{"compound": "reaction Ru(PF3)5(g) + 15 H2O(g) → Ru(s) + 15/2 O2(g) + 5 PH3(g) + 15 HF(g)", "method": "rev-vdW-DF2", "remark": "this method missed its lab check, putting depositions too far uphill", "electronic energy change of the reaction, ΔE [eV]": 45.68, "reaction free energy at 200 °C with each gas at 1 bar [eV]": 35.69, "reaction free energy at 300 °C with each gas at 1 bar [eV]": 34.01, "reaction free energy at 400 °C with each gas at 1 bar [eV]": 32.32}
{"compound": "gaseous HfHCl2", "system": "name: dichlorohydridohafnium", "method": "ωB97M-V//ωB97X-D3(BJ)", "energy change of the cation on relaxation from the neutral geometry [eV]": -0.42, "anion energy change on optimisation from the neutral molecule's geometry [eV]": 0.00}
{"compound": "H_i in a melt-quenched a-InGaZnO4 model, dT/dt = -270 K/ps during the quench", "system": "mean over sites", "method": "HSE06 (relaxed in HSE06)", "remark": "a learned potential made the glass; probably too shallow; leaves out levels buried in the valence band, so may be too shallow", "filled Kohn-Sham level of H relative to the conduction band minimum, charge -1 [eV]": -2.06}
{"compound": "β-Ga2O3(010) prehydroxylated to 5.8 terminal and 5.8 bridging OH per nm² and then modified by exchanging 11.6 OH per nm² for Br", "system": "1.37 nm² cell", "method": "HSE06//r2SCAN+rVV10", "remark": "a rebuilt layer, which a real surface needn't reach", "VBM of the upper half of the slab vs. vacuum [eV]": -8.18, "E_CBM − E_vac for the slab's top half [eV]": -4.66}
{"compound": "bixbyite In2O3", "space_group": "Ia-3", "system": "interstitial F, in its lowest form at each charge", "method": "HSE06", "remark": "not checked against measurements", "variation in defect formation energy with Fermi level at the top of the valence band, charge state -1, isotropic volume change of -1.5% [meV]": 111, "variation in defect formation energy with Fermi level at the top of the valence band, charge state -1, isotropic volume change of +1.5% [meV]": -108, "ΔEf at -2% biaxial strain in the (001) plane, lowest-energy defect orientation, q = -1, EF = E_VBM [meV]": 146, "ΔEf at +2% biaxial strain in the (001) plane, lowest-energy defect orientation, q = -1, EF = E_VBM [meV]": -149, "formation enthalpy change of the defect in charge state -1 with uniaxial loading along [110] to -1% strain, preferred orientation, Fermi energy at the valence-band edge [meV]": 2, "formation enthalpy change of the defect in charge state -1 with uniaxial loading along [110] to +1% strain, preferred orientation, Fermi energy at the valence-band edge [meV]": -46}
{"compound": "amorphous Si3N4 with 4.3 NH2 and 4.3 NH per nm², carrying the product of N-H* + Ru(C6H6)(chd) → N-Ru(C6H6)(chd·H)*", "system": "reaction Ru(C6H6)(chd·H)* + H2 → Ru(chd·H)(H2)* + C6H6 (with the co-reactant's H-H bond parted), 1.16 nm² cell, gas at 10 Pa", "method": "transition-state theory on HSE06-D3(BJ)//r2SCAN+rVV10", "remark": "not checked against measurements; its edge-sharing tetrahedra may be unusually reactive; one patch of a glass that a learned potential made; the precursor's own reaction is doubtful; the slab has a lower form", "Ea for desorption of the gaseous product (Arrhenius, 250 °C) [eV]": 0.90, "lg(k_des/s⁻¹) for gaseous product desorption, T = 250 °C": 7.7}
{"compound": "Y-doped wurtzite Al0.75Sc0.25N with Y on 16.7% of cation sites", "system": "(0001) film at +2% biaxial strain, one quasi-random Al28Sc12Y8N48 cell, uniform polarization reversal through the layered hexagonal structure", "method": "r2SCAN+rVV10", "volume per cation at the transition state [Å^3]": 23.05, "c/a ratio in the transition-state geometry": 1.333, "computed bandgap (at the transition state) [eV]": 1.7}
{"compound": "H-terminated Ge(100)-(2×1) (one H per dimer atom)", "system": "etch step (*Ge)2(*GeH)GeH + HF(g) → (*Ge)2GeHF + *GeH2 (HF breaking the Ge-Ge dimer bond), 1.28 nm² cell", "method": "HSE06-D3(BJ)//r2SCAN+rVV10", "remark": "its k-points omit Γ, so the gap may be too wide", "computed HOMO–LUMO gap of the thin slab before the step, including surface states [eV]": 1.74, "E_HOMO − E_vac of the slab before reaction [eV]": -5.11, "pre-reaction lowest unoccupied energy level of the slab with respect to vacuum [eV]": -3.37, "computed HOMO–LUMO gap of the thin slab at the transition state, including surface states [eV]": 1.57, "computed band gap of the thin slab with adsorbed products, including surface states [eV]": 1.85}
{"compound": "C", "space_group": "Fd-3m", "system": "interstitial Cu, charge +1", "method": "GGA-PBEsol", "remark": "from a small supercell, whose images affect the defect strongly; rough, as a distortion around the defect is nearly unstable", "direction-independent on-site spring constant k of copper [eV/Å²]": 33.3}
{"compound": "substitutional Mo on one Si site 4.4 Å below the Si-terminated (112) surface of tetragonal WSi2", "method": "rev-vdW-DF2", "remark": "this method missed its lab check on pure metals", "substitutional energy of Mo at the Si site (μ_Mo and μ_Si from the pure solids) [eV]": 2.05}
{"compound": "the gas-phase dissociation InClBr⁻ → InBr⁻ + Cl", "method": "ωB97M-V//ωB97X-D3(BJ)", "remark": "not checked against measurements", "dissociation energy D_0 [eV]": 4.70}
{"compound": "alpha-quartz silicon dioxide", "space_group": "P3221, No. 154", "system": "vanadium interstitial migration, path: the lowest for long-range travel along one line, charge +2", "method": "HSE06", "remark": "not checked against measurements", "activation energy for migration [eV]": 0.48, "migration volume (positive if pressure raises the barrier) [Å^3]": 2.9}
{"compound": "one Na atom on free-standing monolayer InSe with one Se vacancy in the upper face", "system": "at the transition state for passing through", "method": "r2SCAN+rVV10", "out-of-plane position relative to the sheet centre plane [Å]": -1.95, "q_Bader(Na) [e]": 0.79, "Hirshfeld moment on Na [Bohr magnetons]": 0.01, "total spin moment of the cell [Bohr magnetons]": 1, "minimum Na–Se separation [Å]": 2.56, "minimum Na–In separation [Å]": 2.73}
{"compound": "Si(001)-2×1 with adsorbed H on all spectator sites", "system": "band of the symmetric B-H stretch of BH2 bonded to two Si (one mode per cell) at the reacting site after the step B2H6(g) → BH3* + BH3(g) (at the two atoms of one dimer (bare Si and bare Si)), 2.4 nm² cell", "method": "rev-vdW-DF2", "remark": "the product may have lower forms", "ν̃_harm [cm⁻¹]": 2456}
{"compound": "aqueous reaction of HF2⁻ with [Ga(OH)3-OSi(OH)3]⁻ (a cluster representing a silicate of Ga) that breaks the Ga–O bond", "system": "3 further explicit waters, etchant at 1 mol/L, a path on which the metal first binds the new group", "method": "LC-ωPBE-D3(BJ)/SMD//B3LYP-D4", "remark": "this method missed its lab check; continuum solvation is poor at so high a charge; includes the metal's uptake of water; the metal may hold too few waters; forms with a further bridge, which can be much lower, were left out", "G_rel of the product complex (25 °C, reference: infinitely separated reactants) [kJ mol⁻¹]": 10.8}
{"compound": "pristine Ir(111)", "system": "Cl atom (in Cl3Si; bonded to Si; one of 2 alike) of reacted Si2Cl6 (split into Cl2Si (on Ir), Cl3Si (on Ir) and Cl (on Ir)), coverage 0.98 per nm²", "method": "PBEsol ΔSCF on r2SCAN+rVV10 geometries", "remark": "its lab check passed, but had no case like this; other products may be lower", "binding energy Eb of the chlorine 2p3/2 level with respect to the Fermi energy after calibration to one experimental line [eV]": 198.89}